Crystal & Symmetry & System & Theory & Remark & Result \\
\hline
Rb$_{2}$VSe$_{5}$ & C2, monoclinic & - & MACE-MPA-0 (machine-learned potential) & not the ground state & arithmetic mean of the Voigt and Reuss shear moduli 4.57 GPa; E$_{Hill}$ 12.30 GPa; Poisson's ratio (Hill) 0.347; longitudinal wave velocity of the polycrystalline aggregate 2.264 km/s; shear sound speed (polycrystalline) 1.097 km/s; θ$_{D}$ from elastic constants 113.6 K \\
LaCu$_{2}$InGe(100) surface & P4/nmm, tetragonal & 4.3 Å thick layer & PBEsol & - & surface formation energy 1.3 J/m² \\